Calculated properties

Compound; Symmetry; Case; Method; Result
rhombohedral LaAlO3; R-3c; Ca on La's site next to interstitial H; DFT-r2SCAN; "binding energy (Ca_La[-] + H_i[+] ⇌ (Ca_La-H_i)[0], positive if bound) 0.48 eV; binding energy (Ca_La[-] + H_i[-] ⇌ (Ca_La-H_i)[2-], positive if bound) -0.10 eV"
intermetallic Ag6Au2In; C2/c; -; DFT-r2SCAN; "principal EFG component V_zz at the Au site -1.27 ×10²¹ V/m²; asymmetry parameter η of the Au EFG tensor 0.15; absolute value of the nuclear quadrupole coupling constant of gold 16.7 MHz; highest Au NQR frequency 8.40 MHz"